Simulation summary

r2SCAN+rVV10 gives the reaction Si-O + HCl → Si-Cl + H-O of one molecule with one Si-O bond in porous carbon-doped oxide (SiCOH) with a methyl-to-silicon ratio of 2:3 (Si27C18O45H54 supercell) (single representative site, Si-O length 1.62 Å, attacked Si coordination 3 O + 1 C, leaving O coordination 2 Si, Si-O-Si angle 150 deg, intact molecule beside the bond) (remark: the glass is a bond-switching model) a Si···O separation of the attacked centre and the leaving atom of 1.62 angstrom, a Si–Cl distance (attacked atom to the molecule's Cl) of 5.05 angstrom, a separation of the migrating hydrogen from the molecule-derived chlorine of 1.30 angstrom and an O(leaving)–H(transferred) distance of 4.40 angstrom.

r2SCAN+rVV10 predicts that the reaction Si-OH + HF → Si-F + H2O of one molecule with one Si-OH bond in amorphous SiO2 with one OH group per six Si atoms (Si36O75H6 model) (at one 1.61 Å bond picked as typical, with the attacked Si bonded to 4 O, and the leaving O to 1 H and 1 Si at an angle of 119° to the bond, with the molecule beside it, before it reacts) (remark: the glass is a bond-switching model) has a Si···O separation of the attacked centre and the leaving atom of 1.64 angstrom, a Si–F distance (attacked atom to the molecule's F) of 3.25 angstrom, a separation of the migrating hydrogen from the molecule-derived fluorine of 0.95 angstrom and an O(leaving)–H(transferred) distance of 1.79 angstrom.